Computed values

- Sr2MgReO6 (Fm-3m): DFT (PBE) energy of formation -2.5 eV/atom
- CdNi7Ho2P3 (I-4m2, No. 119): DFT (PBE) energy of formation -0.7 eV/atom
- Pb2NaS6I (Fm-3m, No. 225): SevenNet-0 (machine-learned potential) energy of formation 0.3 eV/atom
- Heusler SnNi2Mg: DFT (PBE) energy of formation -0.3 eV/atom
- BaNi2GeIn (I4mm): WC (remark: doubtful: it includes the strain energy of another functional's geometry) energy of formation -0.3 eV/atom
- Ge2Sc2O5 (P-3m1): DFT-LDA (remark: doubtful: it includes the strain energy of another functional's geometry) energy of formation -2.4 eV/atom
- AlCu2Co (P2/m, No. 10): revTPSS (remark: doubtful: it includes the strain energy of another functional's geometry) energy of formation -0.1 eV/atom
- Rb3ErV2O8 (P-3m1): PBE+U energy of formation -2.7 eV/atom